First-principles data

cyclo[CCCHCHCCCHCH](ads) on IrAl(110), Al/Ir-terminated | r2SCAN+rVV10//rev-vdW-DF2 (remark: the same calculation in rev-vdW-DF2 missed its lab check) | formation energy relative to CH4(g) and H2(g) 10.98 eV